Simulation summary

With DFT-r2SCAN, we obtain for Al3CoPt2 in P4/mmm (remark: without LO-TO splitting) a highest Γ-point phonon frequency of 359 cm^-1.
Calculations on CdSiN2 in I-42d (-2.4% biaxial strain in the (001) plane) with DFT-r2SCAN yield a lattice parameter along the a axis of 4.686 Å, a c lattice constant of 8.427 Å, a ρ of 6.048 g/cc, an average nearest-neighbor distance of 1.868 Å, a smallest first-neighbour distance of cadmium of 2.247 Å and a maximum distance from Cd to its first-shell neighbors of 2.247 Å.
With DFT-r2SCAN, we obtain for Ag2CuSbSe4 in I-42m (constrained to the Ag2CuSbS4 lattice) an average nearest-neighbor distance of 2.374 Å and a mean Se-site bond distance (CN = 4) of 2.449 Å.
With rev-vdW-DF2, we obtain for AgLaPb in P63mc an electronic DOS in a window of about ±0.2 eV centered on the Fermi energy of 0.200 states/eV per atom.
Calculations on KAlSiO4 in I-4 (+3.6% biaxial strain in the (110) plane, other dimensions held) with MACE-MPA-0 (machine-learned potential) yield an energy relative to the unstrained structure of 15.90 meV/atom and a mean biaxial stress (tension positive) of 4.203 GPa.
Calculations on Ge3Hf3N8 in R-3m (-1.5% (11-20) biaxial strain) with DFT-PBEsol yield a wavenumber of the lowest-lying optical phonon at the Brillouin zone centre (negative if imaginary) of 82.42 cm^-1, an average high-frequency dielectric constant of 8.598 and a zero-frequency electronic refractive index (directional average) of 2.932.
With WC, we obtain for MoO6RbTe in P312 ([0001] axis strained uniaxially by -0.5%) an electronic DOS in a window of about ±0.2 eV centered on the Fermi energy of 0.208 states/eV per atom.
With r²SCAN+SOC, we obtain for HgIn2LaSi in I4mm a V/N of 24.6 Å³ per atom.